First-principles data

GaAlSb2 in Pm, neutral Sb vacancy (site 3 of 6), 24-atom cell; PBEsol; theoretical gap between filled and empty levels 0.000 eV
TiMo in Cmmm, (1 0 0) facet, 9.5 Å film; PBE; work function 3.7 eV
Hf3CN2 in P-3m1, (10-10) surface, 8.4 Å film; PBE; work function 3.9 eV
MoNiP in P-62m, neutral antisite P on the Mo sublattice (P_Mo), 27-atom cell, from the pure elements; PBEsol; formation energy 2.2 eV
Zn2SiO4 in I-42d, In substituting for Si, 1 in 4; r2SCAN (remark: doubtful: it includes the strain energy of another functional's geometry); substitution energy 7.1 eV
ScSbO4 in Cmmm, Mn substituting for Sc, 1 in 4; PBE; theoretical widest gap near the Fermi level 0.288 eV; theoretical gap between filled and empty levels 0.000 eV
SnTiO4 in I41md, (1 1 0) facet, 9.5 Å film; rVV10; electron affinity 5.7 eV
Mg2SeS in P4/mmm; AM05; volume 19 Å³ per atom
LiNbO3-type ZnGeO3 in R3c, (11-20) surface, 7.6 Å film; PBE+D3; ionization energy 7.2 eV
trigonal Se, neutral H interstitial (H_i), 27-atom cell; r2SCAN+D3(BJ) (remark: doubtful); net spin moment of the cell 0.333 μB; largest spin moment on one atom 0.094 μB
Ag3Cd3Sn2 in Pmm2, Ga substituting for Sn (12-fold site), 25% Ga; PBEsol; lattice constant b 6.021 Å; mean distance from the doped site to its 12 nearest neighbours 3.013 Å; change in volume per atom -3.497 %
HfSnGeSi3N8 in Pm; PBE (remark: doubtful); hole mass (harmonic mean over directions) 1.620 m_e
HfZr3Si4S4 in I4mm, As substituting for Si, 12.5% As; RPBE; theoretical gap between filled and empty levels 0.000 eV
PAsO4, substitutional F impurity at the O site (F_O) (site 1 of 3) in a sheet, 1 in 16; revPBE+D3(BJ) (remark: doubtful); ionization energy 5.6 eV
Cs2GeCl6 in Fm-3m, neutral interstitial Cs (Cs_i), 36-atom cell; PBEsol (remark: doubtful); net spin moment of the cell 0.000 μB; largest spin moment on one atom 0.000 μB
Ca2PbF6 in P-3m1, (10-10) facet, 13.9 Å film; RPBE (remark: doubtful: it includes the strain energy of another functional's geometry); surface energy 0.6 J/m²
AlGaAs2 in P3m1; GFN1-xTB (tight binding); volume 23 Å³ per atom
Sr3ZrHf2O9 in Cmmm; HSE06@PBE; theoretical band gap 5.4 eV
Co2Sb in P4/nmm; PBEsol; bulk modulus 137 GPa
LaScBr4Cl2 in Pm; PBEsol (remark: doubtful: the cell and its end members may not have kept one structure); energy of mixing from LaBr2Cl and ScBr2Cl in the Pm structure 68.28 meV/atom
TiSi in Cmmm, substitutional Zr impurity at the Ti site (Zr_Ti), under +1.2% of biaxial strain in the (100) plane, 1 in 16; PET-OMat-S (machine-learned potential); substitution energy 0.2 eV
CrSiTe3 in R-3, free-standing 2D crystal, 1 layer; vdW-DF-cx; electron affinity 4.5 eV
TaNbN2 in Pmm2, (0 1 0) facet, 7.3 Å film; r2SCAN; mean distance to the nearest neighbour 2.142 Å; distance between the film's outermost nuclei 5.742 Å; shortest distance between two atoms 2.046 Å
TaNb2Ge6 in C222; r2SCAN; density 9.198 g/cm³; mean distance to the nearest neighbour 2.664 Å; lattice constant a 4.973 Å; lattice constant b 8.617 Å; lattice constant c 6.762 Å; mean distance from Ta to its 10 nearest neighbours 2.796 Å